{"compound": "TiSnO4", "space_group": "Cmmm", "system": "(010) surface", "method": "r2SCAN+rVV10", "remark": "the crystal distorts in a learned potential", "semilocal electron affinity [eV]": 5.29, "semilocal ionisation energy [eV]": 7.51}
{"compound": "chalcopyrite CuAlSe₂", "space_group": "I4̄2d, no. 122", "system": "(110) slab", "method": "r2SCAN+rVV10", "semilocal electron affinity [eV]": 3.81, "semilocal ionisation energy [eV]": 5.34}
{"compound": "LuWO₄", "space_group": "P2/c, no. 13", "system": "(111̄) slab", "method": "r2SCAN+rVV10", "semilocal electron affinity [eV]": 3.79, "semilocal ionisation energy [eV]": 4.25}
{"compound": "Cu₃PSe₃S", "space_group": "Cm, no. 8", "system": "(110) slab", "method": "r2SCAN+rVV10", "semilocal electron affinity [eV]": 4.22, "semilocal ionisation energy [eV]": 4.65}
{"compound": "wurtzite CdS", "system": "(101̄0) slab", "measured": "CdS (P63mc): electron affinity = 4.5 eV (n-type), ionisation energy = 7.21 eV", "method": "r2SCAN+rVV10", "semilocal electron affinity [eV]": 4.75, "semilocal ionisation energy [eV]": 6.36}
{"compound": "pyrochlore Sc₂Ge₂O₇", "system": "(211) slab", "method": "r2SCAN+rVV10", "remark": "a learned potential puts a cut that couldn't be used 0.50 J/m² lower", "semilocal electron affinity [eV]": 3.32, "semilocal ionisation energy [eV]": 7.59}
{"compound": "BiSbTe2S", "space_group": "R3m", "system": "(0001) surface", "method": "r2SCAN+rVV10", "remark": "from the mean of two unlike faces", "semilocal electron affinity [eV]": 4.30, "semilocal ionisation energy [eV]": 4.55}
{"compound": "TaBO₄", "space_group": "I4₁/amd, no. 141", "system": "(101) slab", "method": "r2SCAN+rVV10", "semilocal electron affinity [eV]": 3.30, "semilocal ionisation energy [eV]": 7.38}